Computed values

Within MACE-MPA-0+D3(BJ) (machine-learned potential), In3GaSe4 (space group P3m1) (+1% isotropic strain within the (11-20) plane) is found to have a volume of 29.4 Å³ per atom.
GeBiSbS4 (space group R3m) (+2% isotropic strain within the (0001) plane) was studied in revTPSS (remark: doubtful: the gap is so narrow that the bands may be inverted), where its hole mass (harmonic mean over directions) equals 0.700 m_e.
perovskite KNiF3 (uniaxially strained by -2.4% along [110]) was studied in DFT (PBE) (remark: doubtful), where its hole mass (harmonic mean over directions) equals 8.595 m_e.
Within WC, ZrHfGe2Si2 (space group C2) (uniaxially strained by -0.75% along [001]) is found to have a density of states within about 0.2 eV of the Fermi level of 0.310 states/eV per atom.
Within rigid-ion Morse (force field), anatase-type ZrO2 is found to have an elastic Debye temperature of 524.1 K.
W7Re (space group C2/m) was studied in GFN1-xTB (tight binding), where its bulk modulus equals 258 GPa.
Within rev-vdW-DF2, CoNbSe4 (space group P-6m2) (-0.5% isotropic strain within the (0001) plane) is found to have a lattice constant a of 3.415 Å, a lattice constant c of 11.58 Å, a density of 6.639 g/cm³, a mean distance to the nearest neighbour of 2.493 Å, a shortest distance from Co to its first shell of neighbours of 2.387 Å and a longest distance from Co to its first shell of neighbours of 2.387 Å.
Fe6PtNi5 (space group P4/mmm) was studied in PET-OMat-S (machine-learned potential) (remark: without LO-TO splitting), where its highest zone-center phonon frequency equals 274 cm⁻¹.
Within vdW-DF-C09, Mn2Pt3Ni3 (space group P4mm) (uniaxially strained by +3% along [100]) is found to have a net magnetic moment of 1.13 μB per atom.
Within DFT (PBEsol), Ir2GeSi2 (space group I4/mmm) is found to have a volume of 15.8 Å³ per atom.
Al4HfZrC5 (space group R3m) (-2% isotropic strain within the (11-20) plane) was studied in DFT-LDA, where its density of states within about 0.4 eV of the Fermi level equals 0.158 states/eV per atom.
Ca2HfPbO6 (space group P4/mmm) (constrained to the Ca2TiPbO6 lattice) was studied in TPSS, where its mean electron effective mass equals 0.26 electron masses.